Computed values

Crystal  Space group  System  Theory  Calculated min. direct gap [eV]
BaHgO2  R-3m  -  GLLB-SC  5.048
LiBSiO4  I-4  at 15 GPa  DFT-LDA  7.770